DFT results

| Crystal | Case | Theory | Remark | Result |
|---|---|---|---|---|
| amorphous HfO2 with 6.7 OH per nm² | GaCl3 adsorbed on a full inhibitor layer of (dimethylamino)trimethylsilane (bound by SiMe3(NMe2) + H* → SiC3H9* + C2H7N; 2.5 per nm²), less one molecule per cell,, 1.19 nm² cell | transition-state theory on ωB97M-V//r2SCAN+rVV10 | not checked against measurements; one patch of a glass that a learned potential made; with estimated vibrations | Arrhenius activation energy of molecular desorption at 250 °C 1.96 eV; log10 k_des (k_des in s⁻¹) for desorption of the intact molecule at 150 °C -5.2; log10 k_des (k_des in s⁻¹) for desorption of the intact molecule at 250 °C -0.8; log10 k_des (k_des in s⁻¹) for desorption of the intact molecule at 350 °C 2.3 |
| TiN(111), with a full layer of O in the places of the next N, and H on one O in three, carrying the product of Ru(chd)(CO)3 → Ru(chd)(CO)2* + CO | reaction Ru(chd)(CO)2* + H2 → RuH(CO)2(chd·H)* (and then RuC8H10O2 leaves to the gas), lateral cell area 0.93 nm², under 10 Pa of gas | transition-state theory on rev-vdW-DF2//r2SCAN+rVV10 | not checked against measurements; a higher saddle may lie on the way; an unconfirmed saddle; from a constrained structure, not a true saddle | log10 of the surface reaction rate constant relative to the adsorbed state, k in s⁻¹, T = 250 °C 6.9 |